DFT results

Compound & Case & Method & Local magnetic moment on the solute atom [Bohr magnetons] & Defect-induced magnetic moment change ΔM [Bohr magnetons] \\
\hline
alpha-Co & substitutional Y ($\mathrm{Y_{Co}}$) & RPBE & -0.3 & -3.9 \\